Within HSE, PdLi2O2 (Immm, orthorhombic) is found to have a calculated band gap of 3.2 eV.
Within HSE, Sr2Br3Cl (Pn-3m) is found to have a calculated band gap of 5.6 eV.
Within HSE, Tl3ICl2 (P4/mmm, tetragonal) is found to have a calculated band gap of 2.5 eV.
Within r2SCAN+rVV10, CuBTe2 (I-42d, tetragonal) is found to have a calculated band gap of 1.2 eV.
PbSnB2O6 (R-3, rhombohedral) was studied in r²SCAN, where its calculated band gap equals 4.0 eV.
Within GGA-PBE, ZnCuAs (F-43m, cubic) is found to have a calculated band gap of 0.0 eV.
Within r2SCAN+rVV10, Ba3IrC (Pmmm) is found to have a calculated band gap of 0.0 eV.
Sr2MgGe2 (Cmcm) was studied in r²SCAN, where its calculated band gap equals 0.0 eV.
Within HSE, ZnHg2BaS4 (I222, orthorhombic) is found to have a calculated band gap of 2.1 eV.
RuRhP (Pnma) was studied in GGA-PBEsol, where its calculated band gap equals 0.0 eV.
indium trichloride (C2/m, monoclinic) was studied in HSE, where its calculated band gap equals 4.9 eV.
BiLi2Rb (Pmmn, orthorhombic) was studied in HSE06+D3, where its calculated band gap equals 1.0 eV.